{"compound": "Ba4Si2Se3S5", "space_group": "P1", "method": "DFT-PBEsol", "cell volume per atom [A^3/atom]": 27.1}
{"compound": "Cd4SbAs3Br4", "space_group": "Cm", "method": "r2SCAN+D3(BJ)", "remark": "doubtful: it relaxed to a cell whose proportions differ from the given one's by over 8%", "cell volume per atom [A^3/atom]": 30.3}